K2CdBr2Cl2 (C2/m), under biaxial strain of -0.75% in the (001) plane by hybrid DFT (HSE06) (remark: without LO-TO splitting) => ω_max(Γ) 230 1/cm
φ-AgIn2 (I4/mcm), -4.5% biaxial strain in the (110) plane by HISS (remark: without LO-TO splitting) => ω_max(Γ) 228 1/cm
Al4P3As (P-4m2), (001) in-plane biaxial strain of +2%, no out-of-plane cell relaxation by GFN1-xTB (tight binding) (remark: without LO-TO splitting) => ω_max(Γ) 395 1/cm
L12 TaIr3 (Pm-3m) by DFT (PBEsol) (remark: without LO-TO splitting) => ω_max(Γ) 179 1/cm
YPtAs (P6_3mc) by DFT (PBEsol) (remark: without LO-TO splitting) => ω_max(Γ) 219 1/cm
SiN3Cl (P2_1/m) by DFT (PBEsol) (remark: without LO-TO splitting) => ω_max(Γ) 2174 1/cm
orthorhombic Bi2SiO5 (Cmc2_1), +1.2% [001]/[010] shear strain by DFT (PBEsol) (remark: without LO-TO splitting) => ω_max(Γ) 1005 1/cm
SiGe7 (P-4m2), under uniaxial strain of -3% in the [110] direction by DFT (r2SCAN) (remark: without LO-TO splitting) => ω_max(Γ) 405 1/cm
Ag2HgI4 (P-42m) by PET-OMAD-S (machine-learned potential) (remark: without LO-TO splitting) => ω_max(Γ) 123 1/cm
Zn2PN3 (Cmc21), -2% biaxial strain in the (010) plane by DFT (r2SCAN) (remark: without LO-TO splitting) => ω_max(Γ) 1016 1/cm
Hf2NbV5S12 (P1), under biaxial strain of +3.6% in the (001) plane by hybrid DFT (HSE06) (remark: without LO-TO splitting) => ω_max(Γ) 427 1/cm
Ba2CaGeTe4 (P2/m) by DFT (r2SCAN) (remark: without LO-TO splitting) => ω_max(Γ) 180 1/cm